We ran r²SCAN+rVV10 on Sr₂AuP (space group R-3m, rhombohedral) and found that its calculated energy gap is 0.53 eV.
We ran r²SCAN on TiNbAl (space group P6₃/mmc, hexagonal) and found that its mean atoms-in-molecules (AIM) basin volume for Ti is 12.1 Å³, its mean atoms-in-molecules (AIM) basin volume for Nb is 19.3 Å³ and its mean atoms-in-molecules (AIM) basin volume for Al is 18.7 Å³.
We ran r²SCAN on ordered LaGa₀.₅Al₀.₅ (space group Amm2, orthorhombic) and found that its abs(CQ) for Al is 1.99 MHz and its highest nuclear quadrupole resonance frequency of aluminum is 0.534 MHz.
We ran r²SCAN on Ba₂(CN₂)F₂ (space group P-3m1, trigonal) (remark: elastically unstable) and found that its 11 component of the elastic stiffness tensor in Voigt notation is 80.5 GPa, its 12 component of the elastic stiffness tensor in Voigt notation is 38.8 GPa, its 13 component of the elastic stiffness tensor in Voigt notation is 41.6 GPa, its 33 component of the elastic stiffness tensor in Voigt notation is 88.3 GPa, its 44 component of the elastic stiffness tensor in Voigt notation is -1.1 GPa and its 14 component of the elastic stiffness tensor in Voigt notation is -0.3 GPa.
We ran r²SCAN+U+rVV10 on Fr₂MnBr₅ (space group I4mm, tetragonal) and found that its energy above the hull (EAH) is 46 meV atom⁻¹, its calculated density is 4.82 g/cm^3 and its formation enthalpy with spin-orbit coupling is -1.481 eV/atom.
We ran r²SCAN on CaPd4ZnGa2 (space group R-3m) and found that its reflectivity at 450 nm is 44 %, its reflectivity at 550 nm is 59 %, its reflectivity at 633 nm is 67 % and its reflectivity at 650 nm is 68 %.
When TiPd2Pt3 (space group Cmmm) is calculated with r²SCAN, the average volume per atom is 15.0 Å3/atom.
We ran r²SCAN on Ba₂InTaO₆ (space group Fm-3m, cubic) and found that its electron effective mass is 2.60 m₀.
We ran r²SCAN+U on NaU₃O₈ (space group P-62m, hexagonal) and found that its energy above the hull (EAH) is 16 meV atom⁻¹ and its calculated density is 8.26 g/cm^3.
When Ta₄V₂C₃As₃ (space group C2/c, monoclinic) is calculated with r²SCAN, the mean atoms-in-molecules (AIM) basin volume for Ta is 12.3 Å³, the mean atoms-in-molecules (AIM) basin volume for V is 9.1 Å³, the mean atoms-in-molecules (AIM) basin volume for C is 11.8 Å³ and the mean atoms-in-molecules (AIM) basin volume for As is 19.6 Å³.
When La5CrPb3 (space group P-62m) is calculated with r²SCAN, the principal component of the electric field gradient at the chromium site is -1.81 ×10²¹ V/m², the Cr quadrupolar asymmetry parameter ηQ is 0.00, the abs(CQ) for Cr is 6.57 MHz and the highest nuclear quadrupole resonance frequency of chromium is 3.29 MHz.
When Ra₂ScPaO₆ (space group Fm-3m, cubic) is calculated with r²SCAN, the principal component of the electric field gradient at the radium site is 0.00 ×10²¹ V/m², the principal component of the electric field gradient at the scandium site is 0.00 ×10²¹ V/m², the principal component of the electric field gradient at the protactinium site is 0.00 ×10²¹ V/m², the principal component of the electric field gradient at the oxygen site is -0.84 ×10²¹ V/m², the O quadrupolar asymmetry parameter ηQ is 0.00 and the abs(CQ) for O is 0.518 MHz.
We ran r²SCAN on GdCrB4 (space group Pbam) and found that its total magnetic moment per atom is 0.00 μB per atom.
When Sc₃MgRu (space group Pmma, orthorhombic) is calculated with r²SCAN, the NN Sc–Ru separation is 2.71 Å and the shortest Mg–Mg bond length is 3.17 Å.
When ordered AgTe₀.₅S₁.₅ (space group Cc, monoclinic) is calculated with r²SCAN, the Bader partial charge averaged over Ag sites is 0.45 e, the Bader partial charge averaged over Te sites is 1.20 e and the Bader partial charge averaged over S sites is -0.70 e.
We ran r²SCAN+rVV10 on Sr₂In₂Bi₂P (space group C2/m, monoclinic) and found that its modulus of elasticity in shear is 19.0 GPa, its Young's modulus of elasticity is 49.0 GPa, its lateral contraction ratio ν is 0.29, its calculated density is 6.63 g/cm^3, its hydrostatic bulk modulus is 38.2 GPa and its universal anisotropy index A^U is 1.5.
We ran r²SCAN+rVV10 on RbNdHgTe3 (space group Cmcm) and found that its electron effective mass along the a axis is 0.20 m₀, its conduction-band effective mass along c is 0.31 m₀ and its electron m* (∥ b) is 0.36 m₀.
We ran r²SCAN on Mg3PdIn3Ge2 (space group P-62m) and found that its NN In–Ge separation is 2.73 Å, its NN Pd–In separation is 2.76 Å and its NN Mg–Pd separation is 2.83 Å.
When Cs2TlCa2Cl7 (space group I4/mmm) is calculated with r²SCAN+rVV10, the basal-plane hole effective mass is 3.3 m₀.
When Li₂BaMg₂Si₂ (space group R-3m, rhombohedral) is calculated with r²SCAN, the abs(CQ) for Ba is 36.7 MHz, the highest nuclear quadrupole resonance frequency of barium is 18.4 MHz, the principal component of the electric field gradient at the magnesium site is -0.41 ×10²¹ V/m², the Mg quadrupolar asymmetry parameter ηQ is 0.00, the abs(CQ) for Mg is 1.96 MHz and the highest nuclear quadrupole resonance frequency of magnesium is 0.589 MHz.
When Sr₄HfO₆ (space group R-3c, rhombohedral) is calculated with r²SCAN, the bulk modulus is 97 GPa.
When ordered Sr₀.₅Ca₀.₅Mg₂ (space group F-43m, cubic) is calculated with r²SCAN, the shortest Mg–Mg bond length is 3.16 Å, the NN Ca–Mg separation is 3.71 Å and the NN Sr–Mg separation is 3.71 Å.
When La₃Co₄Zn₂ (space group C2/m, monoclinic) is calculated with r²SCAN, the calculated energy gap is 0.00 eV.
When BaAu₄Ga (space group C2/m, monoclinic) is calculated with r²SCAN, the DOS at EF is 0.35 per eV per atom.